Benchmark for rock-salt TiN

Lattice constant a. Experiment gives 4.24 Å (fcc, bulk), 4.249 Å and 4.23 Å. Calculations give 4.251 Å with BEEF-vdW, 4.22 Å with r2SCANh, 4.205 Å with DFT-PBEsol, 4.266 Å with revPBE, 4.204 Å with r2SCAN0, 4.206 Å with PBE0, 4.231 Å with revTPSS, 4.16 Å with HSE06+D3, 4.248 Å with DFT-PBE, 4.204 Å with DFT-HSE06, 4.24 Å with DFT-r2SCAN, 4.218 Å with OFR2, 4.176 Å with DFT (LDA) and 4.236 Å with r2SCAN-L.

Band gap. Measurements give 0 eV (rock-salt (B1), a metal, no gap). Calculations give 0.00 eV with DFT-r2SCAN, 0.00 eV with r2SCAN+D3(BJ), 0.00 eV with vdW-DF3-opt2, 0.00 eV with r2SCANh, 0.00 eV with MS-PBEl, 0.00 eV with DFT-HSE06, 0.00 eV with DFT-PBEsol, 0.00 eV with DFT (LDA), 0.00 eV with GW (G₀W₀@PBEsol), 0.00 eV with DFT-PBE, 0.00 eV with vdW-DF-C09, 0.00 eV with v2-sregTM, 0.00 eV with vdW-DF-cx and 0.00 eV with BLYP.